Computed values

optB88-vdW//rev-vdW-DF2 predicts that the elementary step cyclo[C(CHCH)CHCHCHCHCH]* + O* -> cyclo[C(CCH)CHCHCHCHCH]* + OH* on the Mo(110) surface (remark: the same calculation in rev-vdW-DF2 missed its lab check) has a transition-state energy relative to the separately adsorbed reactants of 1.96 eV.
RPBE//rev-vdW-DF2 gives N₂H₄* + O* → NH₂NH* + OH* over Ru(0001) at an O precoverage of 11.8 per nm² (surface cell area 1.02 nm²) (remark: the barrier may be too low, as DFT didn't follow the whole path) a transition-state energy relative to the separately adsorbed reactants of 0.99 eV, an ETS − E(separately adsorbed products) of 1.08 eV and an ETS(covered) − ETS(clean), both relative to the gas phase of 1.78 eV.